With DFT (PBEsol), we obtain for Pb5Si2C3 [#8] a density of 8.779 g/cm³, a mean distance to the nearest neighbour of 2.216 Å, a lattice constant a of 26.73 Å, a lattice constant b of 2.896 Å, a lattice constant c of 5.575 Å and a β of the conventional cell of 98.56 °.